{"compound": "indium gallium oxide InGa3O6", "space_group": "R32, rhombohedral", "method": "PBEsol", "formation energy [eV/atom]": -1.8}
{"compound": "HfMoN2", "space_group": "P3m1", "method": "PBEsol", "formation energy [eV/atom]": -1.1}